Task: estimate the r2SCAN result for Cu5 Ga2 Sr1 in Immm.
Answer: calculated VBM–CBM gap 0.0 eV

Task: estimate the HSE06 result for RbNi(CN)2Cl in I4/mmm.
Answer: calculated VBM–CBM gap 3.9 eV

Task: estimate the HSE06 result for Ce3 Na1 S6 in Cmc2₁.
Answer: calculated VBM–CBM gap 0.6 eV

Task: estimate the HSE06 result for Br6 Cd1 In2 Sn1 in P4mm.
Answer: calculated VBM–CBM gap 1.7 eV

Q: What does r2SCAN+rVV10 give for C₅H₆O₃ in P2₁2₁2₁?
A: The calculated VBM–CBM gap is 4.8 eV.

Q: What does HSE06 give for Bi2MoO4(TeO3)2 in C2/c?
A: The calculated VBM–CBM gap is 3.4 eV.

Q: What does HSE06 give for Ag1 O11 P3 V2 in C2/c?
A: The calculated VBM–CBM gap is 2.9 eV.

Q: What does HSE06 give for Ta3Te4S2 in P3m1?
A: The calculated VBM–CBM gap is 0.0 eV.

Task: estimate the HSE06 result for O9 Sr4 Ta2 in P2₁/c.
Answer: calculated VBM–CBM gap 5.3 eV
Measurements on O9 Sr4 Ta2 (cubic) find a band gap of 4.81 eV (powder).

Q: What does GW (G0W0@r2SCAN) give for 51R-SiC in R3m?
A: The calculated VBM–CBM gap is 3.3 eV.
Experiment gives SiC (phase not stated) a band gap of 2.9 eV.

Q: What does HSE06 give for Cl5 K2 La1 in Pnma?
A: The calculated VBM–CBM gap is 6.3 eV.

Q: What does r2SCAN give for Mn3 Zn11 in Immm?
A: The calculated VBM–CBM gap is 0.0 eV.